α-cristobalite SiO2(101) surface with 4.9 single silanol groups/nm², reaction B-O-H* + ZnEt2 → B-O-ZnEt* + C2H6 (next cycle's ligand exchange; following O-H* + BCl3 → O-BCl2* + HCl and then O-BCl2* + H2O → O-BCl(OH)* + HCl and then O-BCl(OH)* + H2O → O-B(OH)2* + HCl; the grafted B is bonded to one O of the surface), 1.63 nm² surface cell / transition-state theory on RPBE//r2SCAN+rVV10 (remark: r2SCAN+rVV10 missed its lab check on barriers) / log10 of the barrier-crossing rate in s⁻¹ per vacant site from the gas phase at 100 °C and 1 Torr: -14.4 / log10 of the barrier-crossing rate in s⁻¹ per vacant site from the gas phase at 200 °C and 1 Torr: -11.4 / log10 of the barrier-crossing rate in s⁻¹ per vacant site from the gas phase at 300 °C and 1 Torr: -9.4 / log10 of the barrier-crossing rate in s⁻¹ per vacant site from the gas phase at 400 °C and 1 Torr: -7.9
Ge(001)-(2×1):Cl surface, apart from the reacting sites, reaction H2O(g) → OH* + H* (dissociative adsorption) at the two atoms of one dimer (bare Ge and bare Ge), surface cell area 2.56 nm² / transition-state theory on r2SCAN+rVV10 (remark: this method missed its lab check on barriers) / log10 r (r in s⁻¹ per free site), from the gas phase at 1 Torr and 300 °C: 2.8 / log10 r (r in s⁻¹ per free site), from the gas phase at 1 Torr and 400 °C: 2.7 / log10 r (r in s⁻¹ per free site), from the gas phase at 1 Torr and 500 °C: 2.7 / log10(k/s⁻¹) from the adsorbed state at 300 °C: 4.1 / log10(k/s⁻¹) from the adsorbed state at 400 °C: 5.4 / log10(k/s⁻¹) from the adsorbed state at 500 °C: 6.4
otherwise hydrogen-covered silicon (110) surface, reaction SiHCl3(g) → SiHCl2* + Cl* (dissociative adsorption) at two top atoms that face each other across a trough (bare Si and bare Si), surface cell area 1.25 nm² / transition-state theory on RPBE//r2SCAN+rVV10 (remark: r2SCAN+rVV10 missed its lab check on barriers) / log10 r (r in s⁻¹ per free site), from the gas phase at 1 Torr and 400 °C: -4.0 / log10 r (r in s⁻¹ per free site), from the gas phase at 1 Torr and 600 °C: -2.7 / log10 r (r in s⁻¹ per free site), from the gas phase at 1 Torr and 800 °C: -1.8 / log10 r (r in s⁻¹ per free site), from the gas phase at 1 Torr and 1000 °C: -1.2
AlN(10-10) clean surface, reaction SiH4(g) → SiH3* + H* (dissociative adsorption; SiH3 goes to the Al atom and H to the N atom) at two top atoms that face each other across a trough (bare Al and bare N), surface cell area 1.23 nm² / transition-state theory on ωB97M-V//r2SCAN+rVV10 (remark: r2SCAN+rVV10 missed its lab check on barriers) / log10 r (r in s⁻¹ per free site), from the gas phase at 1 Torr and 1100 °C: 2.4 / log10 r (r in s⁻¹ per free site), from the gas phase at 1 Torr and 1350 °C: 2.7 / log10 r (r in s⁻¹ per free site), from the gas phase at 1 Torr and 1600 °C: 2.9 / log10(k/s⁻¹) from the adsorbed state at 1100 °C: 9.6 / log10(k/s⁻¹) from the adsorbed state at 1350 °C: 10.1 / log10(k/s⁻¹) from the adsorbed state at 1600 °C: 10.4
β-Si3N4(0001) with 6.0 NH2 and 6.0 NH per nm², reaction N-SiH2(NHtBu)* + NH2 → N-SiH2(NH2)* + NHtBu (ligand's substitution by a radical; following N-H* + SiH2(NHtBu)2 → N-SiH2(NHtBu)* + tBuNH2; the grafted Si is bonded to one NH of the surface), 1.50 nm² cell / transition-state theory on HSE06-D3(BJ)//r2SCAN+rVV10 (remark: not checked against measurements; a barrierless path may exist) / log10 r (r in s⁻¹ per free site), from the gas phase at 1 Torr and 100 °C: 2.9 / log10 r (r in s⁻¹ per free site), from the gas phase at 1 Torr and 200 °C: 2.8 / log10 r (r in s⁻¹ per free site), from the gas phase at 1 Torr and 300 °C: 2.7 / log10 r (r in s⁻¹ per free site), from the gas phase at 1 Torr and 400 °C: 2.6 / lg(k/s⁻¹), path start → TS, at 100 °C: 10.9 / lg(k/s⁻¹), path start → TS, at 200 °C: 11.2
adsorbate-free InP(110), reaction MeOH → OMe* + H* (dissociative adsorption), surface cell area 1.47 nm² / transition-state theory on HSE06-D3(BJ)//r2SCAN+rVV10 (remark: r2SCAN+rVV10 missed its lab check on barriers) / log10 r (r in s⁻¹ per free site), from the gas phase at 1 Torr and 200 °C: -3.2 / log10 r (r in s⁻¹ per free site), from the gas phase at 1 Torr and 300 °C: -2.3 / log10 r (r in s⁻¹ per free site), from the gas phase at 1 Torr and 400 °C: -1.6 / log10(k/s⁻¹) from the adsorbed state at 100 °C: -6.1 / log10(k/s⁻¹) from the adsorbed state at 200 °C: -2.1 / log10(k/s⁻¹) from the adsorbed state at 300 °C: 0.5